wurtzite aluminum nitride (P63mc, no. 186), Li_Al–H_i pair, charge 0, spin 1/2, about Cs symmetry, nucleus: N with 4 Al at 1.88 to 1.90 Å, 2.9 Å from the atom with the most spin, mean of 2 alike / DFT-HSE06 / isotropic hyperfine parameter A_iso of ¹⁴N 2.84 MHz / axial part b of the ¹⁴N hyperfine interaction (A∥ = a_iso + 2b) 2.56 MHz / ¹⁴N nuclear quadrupole coupling constant 0.17 MHz / EFG asymmetry parameter η 0.49 / site spin magnetisation (Voronoi-cell integration) 0.043 electrons / s-projected spin magnetization within the atom's PAW sphere 0.002 electrons
hexagonal boron nitride, N_B defect, at the measured lattice, charge -1, spin 1/2, about Cs symmetry, nucleus: N with 2 B at 1.38 Å, 2.19 Å from the atom with the most spin / r2SCAN on HSE06 geometries (remark: a lower, rearranged state exists; in a test radical the isotropic part was over 25% off the all-electron value) / isotropic hyperfine parameter A_iso of ¹⁴N 52.8 MHz / axial part b of the ¹⁴N hyperfine interaction (A∥ = a_iso + 2b) 9.59 MHz